compound & symmetry & case & functional & remark & result & measured \\
\hline
tetragonal Ga$_4$PtRh & #123 & Ga-site Zn, 1 out of 16 & HSE06 & - & substitution energy 0.3 eV & - \\
HfTaTi2Se8 & Cm & neutral H interstitial, 36-atom cell & rVV10 & - & density of states within about 0.4 eV of the Fermi level 0.441 states/eV per atom & - \\
rock-salt PbTe & #225 & Pb-site Er, 1 out of 16 & r²SCAN & doubtful: the cell isn't fully relaxed & net spin moment of the cell 2.629 μB; largest spin moment on one atom 2.568 μB & - \\
monoclinic IrCoTa$_{10}$ & #12 & - & PBEsol & doubtful: it relaxed to a cell whose proportions differ from the given one's by over 8% & volume 17 Å³ per atom & - \\
orthorhombic IrTa & #51 & - & HSE06 & - & density of states within about 0.4 eV of the Fermi level 0.619 states/eV per atom & - \\
MgBi2Te4 & R-3m & - & PET-OMat-S+D3(BJ) (machine-learned potential) & without LO-TO splitting & top optical phonon 206 cm⁻¹ & - \\
tetragonal Ni$_9$Pt$_2$Fe & #123 & Pt-site Co, 1 out of 8 & r²SCAN+rVV10 & - & density of states within about 0.4 eV of the Fermi level 0.887 states/eV per atom; spin polarisation near the Fermi level -65.48 %; net spin moment of the cell 44.46 μB; largest spin moment on one atom 3.200 μB & - \\
CaMgGa2 & P4/mmm & Ag substituting for Mg, 1 in 8 & r²SCAN & - & lattice constant a 3.455 Å; lattice constant c 7.018 Å; mean distance from the doped site to its 8 nearest neighbours 2.794 Å; change in volume per atom -0.301 % & - \\
PtPd5Cu6 & Cmmm & (010) surface, 18.9 Å film & r²SCAN & - & work function 5.1 eV & - \\
orthorhombic GaAgS$_2$ & #31 & (100) face, slab thickness = 5.8 Å & HSE06 & - & calculated smallest direct gap 2.907 eV & bulk GaAgS2 (I-42d): band gap = 2.62 eV (298 K) \\
monoclinic GaInS$_2$Se & #8 & (010) face, slab thickness = 3.8 Å & r²SCAN+SOC & - & ionization potential 6.3 eV & - \\
Sr3SiO5 & P4/ncc & Ca substituting for Sr (6-fold site), 1 in 12 & LDA & doubtful: it includes the strain energy of another functional's geometry & substitution energy -0.2 eV & - \\